Simulation summary

## hexagonal Mg3IrIn3Ge2 [P-62m]
r²SCAN results
states at the Fermi level: 0.33 per eV per atom

## tetragonal CoAu5 [P4/mmm]
r²SCAN results
remark: metallic, and in good metals electrons carry most of the heat
bulk over shear modulus: 6.40
longitudinal sound speed: 3.25 km/s
transverse sound speed: 1.17 km/s
mean sound speed: 1.33 km/s
Debye temperature: 155 K
minimum lattice thermal conductivity: 0.48 W/(m K)